DFT (r2SCAN) run on VMn3Ru4 in Pmmm finished: reflectance (450 nm) = 62 %, reflectance (550 nm) = 61 %, reflectance (633 nm) = 60 %, reflectance (650 nm) = 60 %
DFT (r2SCAN) run on Ta4MoAs4 in I4/m, no. 87 finished: reflectance (450 nm) = 44 %, reflectance (550 nm) = 50 %, reflectance (633 nm) = 50 %, reflectance (650 nm) = 51 %
DFT (r2SCAN) run on Y4NiGa12 in Im-3m, no. 229 finished: reflectance (450 nm) = 65 %, reflectance (550 nm) = 67 %, reflectance (633 nm) = 65 %, reflectance (650 nm) = 64 %
DFT (r2SCAN) run on Ti3SiCN in P-3m1, no. 164 finished: reflectance (450 nm) = 48 %, reflectance (550 nm) = 52 %, reflectance (633 nm) = 57 %, reflectance (650 nm) = 58 %
DFT (r2SCAN) run on Y2RhSb in P21/m finished: reflectance (450 nm) = 46 %, reflectance (550 nm) = 46 %, reflectance (633 nm) = 49 %, reflectance (650 nm) = 49 %
DFT (r2SCAN) run on CaRhGa3 in I4mm, no. 107 finished: reflectance (450 nm) = 54 %, reflectance (550 nm) = 72 %, reflectance (633 nm) = 73 %, reflectance (650 nm) = 73 %
DFT (r2SCAN) run on PdGaAl4 in I41/amd, no. 141 finished: reflectance (450 nm) = 66 %, reflectance (550 nm) = 54 %, reflectance (633 nm) = 48 %, reflectance (650 nm) = 47 %
DFT (r2SCAN) run on Fe6NiPt in Cmmm finished: reflectance (450 nm) = 52 %, reflectance (550 nm) = 54 %, reflectance (633 nm) = 60 %, reflectance (650 nm) = 61 %
DFT (r2SCAN) run on Ba2Ag4Ga3Sn in P-4m2, no. 115 finished: reflectance (450 nm) = 56 %, reflectance (550 nm) = 66 %, reflectance (633 nm) = 66 %, reflectance (650 nm) = 66 %
DFT (r2SCAN) run on Y3Ir2Si3 in Cmcm, no. 63 finished: reflectance (450 nm) = 40 %, reflectance (550 nm) = 42 %, reflectance (633 nm) = 45 %, reflectance (650 nm) = 45 %
DFT (r2SCAN) run on YMgPt2 in P4/mmm, no. 123 finished: reflectance (450 nm) = 55 %, reflectance (550 nm) = 66 %, reflectance (633 nm) = 70 %, reflectance (650 nm) = 70 %
DFT (r2SCAN) run on Sc6Ge2SiTe3 in C2/m, no. 12 finished: reflectance (450 nm) = 40 %, reflectance (550 nm) = 39 %, reflectance (633 nm) = 44 %, reflectance (650 nm) = 45 %